Calculations on polar orthorhombic (Pca21) ZrO2 with Gd on 12.5% of the cation sites and compensating vacancies on 3.12% of the O sites ((001) film at +2% biaxial strain, one quasi-random Zr28Gd4O62 cell) with r²SCAN+rVV10 (remark: a more distorted form of the stress-free polar phase is lower) yield an effective number of nearest neighbors of Gd of 6.8, an average bond distance of Gd to its bonded neighbors of 2.347 Å, an effective number of nearest neighbors of Zr of 6.4, an average bond distance of Zr to its bonded neighbors of 2.148 Å, an effective number of nearest neighbors of O of 3.2 and an average bond distance of O to its bonded neighbors of 2.162 Å.